First-principles data

With HSE06-D3(BJ)//r2SCAN+rVV10 with a ωB97M-V cluster correction, we obtain for the reaction O-H* + TiCp(OMe)3 → O-Ti(C5H5)(OMe)2* + MeOH (first ligand exchange) on low-cristobalite SiO2(101) carrying 4.9 single (Q³) SiOH groups per 100 Å² (slab area 1.63 nm² per cell) (remark: not checked against measurements) an adsorption energy E_ads of the reactant (negative = exothermic) of -1.38 eV, a reaction energy after byproduct desorption, relative to the separated reactants of -0.92 eV, an E(adsorbed products before desorption) − E(separated reactants) of -1.57 eV and a ΔE for desorption of the volatile product of 0.65 eV.